- Bi(0001) on TiO2-ended BaTiO3(001) (cubic perovskite structure): r2SCAN+rVV10 (remark: this method failed a lab check: a work of adhesion's change between two substrates) work of separation 0.46 J m⁻², adhesion energy W_ad (capped at twice the metal's surface energy) 0.46 J m⁻², angle of contact 61 deg
- P-1 HfZrO4(101) [baddeleyite (-101)] on P21/c GeS2(001): r2SCAN+rVV10 work of separation 0.34 J m⁻², d_min (film–substrate) 1.87 angstrom, interface dipole (ID) -0.37 eV
- cubic TaN (100) on InGaAs2 (100) [zincblende (110)]: r2SCAN+rVV10 (remark: this method failed a lab check: work of separation) work of separation 1.36 J m⁻²
- Nb (110) on Bi (0001): r2SCAN+rVV10 work of separation 1.42 J m⁻², d_min (film–substrate) 2.81 angstrom, contact potential difference 0.61 eV
- SiS2 (100) on YOF (0001): r2SCAN+rVV10 work of separation 0.12 J m⁻², d_min (film–substrate) 2.98 angstrom, interface dipole (ID) -0.10 eV
- Be (0001) on perovskite CaSnO3 (001): r2SCAN+rVV10 (remark: this method failed a lab check: work of separation) work of separation 2.66 J m⁻²
- ScPO4 (100) on cubic GeTe (110): r2SCAN+rVV10 work of separation 0.54 J m⁻², d_min (film–substrate) 2.30 angstrom, interface dipole (ID) 0.12 eV
- YInO3 (11-20) on SrGd2O4 (100): r2SCAN+rVV10 work of separation 2.29 J m⁻², d_min (film–substrate) 2.09 angstrom, interface dipole (ID) 1.26 eV
- InSb (100) on monoclinic ZrO2 (11-1): r2SCAN+rVV10 work of separation 0.52 J m⁻², d_min (film–substrate) 2.25 angstrom, interface dipole (ID) 0.54 eV
- BaSiN2 (010) on CuBSe2 (101): r2SCAN+rVV10 work of separation 0.43 J m⁻², d_min (film–substrate) 3.32 angstrom, interface dipole (ID) -2.39 eV
- CuZn(110) on ZnO(10−10) (wurtzite structure): r2SCAN+rVV10 (remark: this method failed a lab check: a work of adhesion's change between two substrates) work of separation 1.42 J m⁻², adhesion energy W_ad (capped at twice the metal's surface energy) 1.42 J m⁻², angle of contact 97 deg
- PbS (110) on CaB2O4 (001): r2SCAN+rVV10 work of separation 0.34 J m⁻², d_min (film–substrate) 2.70 angstrom, interface dipole (ID) 0.63 eV
- CdSnP2 (100) on CaZrO3 (010): r2SCAN+rVV10 work of separation 0.62 J m⁻², d_min (film–substrate) 1.66 angstrom, interface dipole (ID) 1.18 eV
- TaN (10-10) (P-6m2) on InSe (0001) (P-6m2): r2SCAN+rVV10 (remark: this method failed a lab check: work of separation) work of separation 0.32 J m⁻²
- P-4m2 HgCdTe2(100) [zincblende (110)] on Cmc21 HfGeTe4(010): r2SCAN+rVV10 work of separation 0.16 J m⁻², d_min (film–substrate) 3.40 angstrom, interface dipole (ID) -0.16 eV
- hexagonal BN (0001) on BaZnO2 (10-10): r2SCAN+rVV10 work of separation 0.59 J m⁻², d_min (film–substrate) 1.52 angstrom, interface dipole (ID) 1.87 eV